Calculated properties

Q: What does DFT (PBEsol) give for PdRh₂Ru (R3̄m, No. 166)?
A: The elastic Debye temperature is 471.4 K.

Task: estimate the rev-vdW-DF2 result for Ba_Sr in GaCuNiSr (R3m, No. 160) (1/8 substitution).
Answer: density of states within about 0.4 eV of the Fermi level 0.557 states/eV per atom

Task: estimate the r2SCAN meta-GGA result for Fe substituting for Rh in HfRhCoIn (I-4m2) (1 in 8) (remark: doubtful: the cells may be in different spin or electronic states, so their differences needn't come from the stated change).
Answer: spin polarisation near the Fermi level -5.59 %, net spin moment of the cell 1.022 μB and largest spin moment on one atom 1.598 μB

Task: estimate the r2SCAN meta-GGA result for Ga₃InN₂As₂ (P3m1, No. 156).
Answer: bulk modulus 91 GPa

Task: estimate the HSE06 hybrid DFT result for a (100)-oriented surface of SrS₃ (Aea2, No. 41) (film 13.5 angstroms in thickness).
Answer: mean distance to the nearest neighbour 2.297 Å, distance between the film's outermost nuclei 12.30 Å and shortest distance between two atoms 2.066 Å

Task: estimate the PBEsol+D3(BJ) result for a (001)-oriented surface of SnMgSr (Pnma, No. 62) (film 17.5 angstroms in thickness).
Answer: ionization potential 1.7 eV

Task: estimate the r2SCAN+D3(BJ)-ATM result for tantalum-site vanadium (site 2 of 2) in 4H(b)-TaSe₂ (V doping level: 25%).
Answer: density of states within about 0.4 eV of the Fermi level 0.415 states/eV per atom and largest spin moment on one atom 1.278 μB

When Ir (Fm-3m) is measured, the work function is 5.67 eV (one particular crystal face).
Task: estimate the r2SCAN meta-GGA result for a (0001)-oriented surface of Ir (P6₃/mmc, No. 194) (film 15.5 angstroms in thickness).
Answer: work function 5.6 eV

Q: What does HSE06 hybrid DFT give for beta-Mn-type Al₂Mo₃C?
A: The formation energy is -0.2 eV per atom.

Q: What does r2SCAN meta-GGA give for a (100)-oriented film of HfGeTe (approx. thickness 10 Å, Sn instead of the outermost Ge) (remark: doubtful)?
A: The density of states within about 0.2 eV of the Fermi level is 0.256 states/eV per atom.

Task: estimate the PBEsol+D3(BJ) result for neutral Cᵢ in ZnSr (Pnma, No. 62) (strontium-rich, 32 atoms/cell) (remark: doubtful: it includes the strain energy of another functional's geometry).
Answer: formation energy 1.6 eV

Task: estimate the HSE06 hybrid DFT result for a (010)-oriented surface of ordered W₀.₅Mo₀.₅Ge₂ (Cmmm, No. 65) (film 8.2 angstroms in thickness) (remark: doubtful: it includes the strain energy of another functional's geometry).
Answer: surface energy 1.8 J/m²

Q: What does GAM give for neutral Hᵢ in Ni₃Pt (Cmmm, No. 65) (nickel-rich, 32 atoms/cell) (remark: doubtful: it includes the strain energy of another functional's geometry)?
A: The formation energy is 0.5 eV.

Q: What does DFT (PBEsol) give for a (112̄0)-oriented surface of Ag₂Ba (P6/mmm, No. 191) (film 9.6 angstroms in thickness)?
A: The work function is 3.0 eV.

Q: What does r2SCAN meta-GGA give for Fe_In in B1 InN (1/16 substitution)?
A: The substitution energy is 0.9 eV.

Q: What does DFT (PBEsol) give for a neutral O vacancy (site 1 of 2) in LiFeTi2O6 (R3) (40-atom cell, from the pure elements) (remark: not the ground state)?
A: The formation energy is 3.8 eV.